Simulation summary

When PbHg2S2I2 (space group P4/mbm) is calculated with r2SCAN+rVV10, the calculated least direct gap with spin-orbit coupling is 1.44 eV. When LaRhPtSb<sub>2</sub> (space group P4/nmm, #129) is calculated with r²SCAN, the electrons per atom (filled shells, La 5d) is 2.1, the band centre from the Fermi level (filled shells, La 5d) is -2.57 eV, the electrons per atom (filled shells, La 4f) is 0.2, the band centre from the Fermi level (filled shells, La 4f) is -1.80 eV, the electrons per atom (filled shells, Pt 5d) is 9.0 and the band centre from the Fermi level (filled shells, Pt 5d) is -4.03 eV.